Calculated properties

Compound, Symmetry, Theory, Result
Ge3Si, P-4m2, r2SCAN, density 4.63 g/cm³; energy above competing phases 8 meV/atom; cohesive energy 4.06 eV/atom
HgZn2Se3, "Cc, #9", r2SCAN, bulk modulus 60 GPa